DFT results

Within DFT-HSE06, the H interstitial in w-AlN (charge 0, spin 1/2, about C3v symmetry, nucleus: Al with 4 N at 1.88 to 1.90 Å, 3.69 Å from the atom with the most spin, mean of 3 alike) (remark: this charge is never the stable one) is found to have a ²⁷Al C_Q of 1.86 MHz, an asymmetry parameter η of 0.03, a Voronoi spin population of the atom of 0.004 electrons, a spin-up minus spin-down s occupation in the atom's PAW sphere of 0.001 electrons, an atomic p spin population ρ_p (PAW sphere) of 0.001 electrons and a N_d↑ − N_d↓ in the atom's PAW sphere of 0.001 electrons.

An As atom occupying an Al lattice site in α-Al₂O₃ (charge +1, spin 1/2, about C3 symmetry, nucleus: Al with 6 O at 1.85 to 1.97 Å, 3.54 Å from the atom with the most spin, mean of 3 alike) was studied in DD-PBE0 on HSE06 geometries (remark: this charge is never the stable one; the sign means little, as η is near 1), where its ²⁷Al C_Q equals 2.03 MHz.